Calculated properties

We ran r2SCAN+rVV10 on FeInIrS5 (space group P-1) and found that its volume is 17.9 Å³/atom.
When Br₂Cl₂Re (space group Fdd2) is calculated with r2SCAN+rVV10, the bulk modulus is 33 GPa.